First-principles data

[r2SCAN+U] LiMnP3O9 (P212121): maximum sphere-projected spin moment = 4.28 Bohr magnetons, mean spin splitting ⟨ΔE_s⟩ of the filled bands (topmost 1 eV) = 0.001 eV, avg. spin splitting (CBM to CBM + 1 eV) = 0.004 eV, stabilization energy of the best altermagnetic state over the best competing magnetic state = 0.0 meV per magnetic atom
[r2SCAN+rVV10] Bi2SnK2 (C2/m, No. 12): mean Bader atomic volume of potassium = 23.6 Å³, mean Bader atomic volume of tin = 38.5 Å³, mean Bader atomic volume of bismuth = 49.0 Å³
[DFT (r2SCAN)] rock-salt CdSe: interband contribution to ε_2 at 3 eV = 7.0, interband contribution to ε_2 at 5 eV = 6.8
[DFT (r2SCAN)] Fe6ZrP4 (P-6m2, No. 187): heat of formation = -0.53 eV per atom
[DFT (r2SCAN)] InPtBa2 (Amm2, No. 38): heat of formation = -0.65 eV per atom
[DFT (r2SCAN)] Sc4C2PS (P-6m2, No. 187): density of electronic states at ε_F = 0.15 per eV per atom
[DFT (r2SCAN)] TlY2PuO8 (Cmmm): energy above the ground-state hull = 91 meV per atom, cohesive energy of the solid = 5.67 eV per atom, ρ_calc = 7.15 g/cm3, formation energy with SOC = -2.697 eV per atom
[DFT (r2SCAN)] CaAu3Ga2 (C2/m): calculated VBM–CBM gap = 0.00 eV
[r2SCAN+rVV10] Ca2KCs2Br7 (I4/mmm, No. 139): m_h* (ab plane) = 3.4 m_0, effective hole mass along the crystallographic c axis = 20 m_0
[DFT (r2SCAN)] MoCuAl2 (Cmmm): PDOS(E_F) of molybdenum 4d orbitals per eV per atom of Mo = 0.90, PDOS(E_F) of copper 3d orbitals per eV per atom of Cu = 0.048, PDOS(E_F) of aluminum 3p orbitals per eV per atom of Al = 0.15
[DFT (r2SCAN)] Ag3PtBa4 (Pmm2, No. 25): interband contribution to ε_2 at 3 eV = 6.8, interband contribution to ε_2 at 5 eV = 3.2
[hybrid DFT (HSE06)] C26H20CoN10S2 (C2/m, No. 12): calculated VBM–CBM gap = 3.62 eV
[DFT (r2SCAN)] Sn2Cs2Ge2O7 (P-3m1, No. 164): minimum Ge–O interatomic distance = 1.75 Å, minimum Sn–O interatomic distance = 2.10 Å, minimum Cs–O interatomic distance = 3.14 Å
[DFT (r2SCAN)] Ga3ZnY2 (Fmmm, No. 69): real part of the dielectric constant at a wavelength of 633 nm = 0.20, imaginary part of the dielectric function at 633 nm = 13
[hybrid DFT (HSE06)] CrKRbO4 (P2_1/m, No. 11): calculated minimum vertical gap between the valence and conduction bands = 4.62 eV, calculated band gap in the presence of spin-orbit coupling = 4.60 eV
[DFT (r2SCAN)] Mn2LaC2 (Fddd, No. 70): unscreened plasma energy of the conduction electrons = 2.13 eV, lowest principal unscreened plasma frequency = 1.93 eV, lowest plasmon energy = 11.87 eV, solar absorptance α_s (opaque) = 50 %, visible light transmittance of a 10 nm film = 29 %, spectral width of the hyperbolic regime = 0.00 eV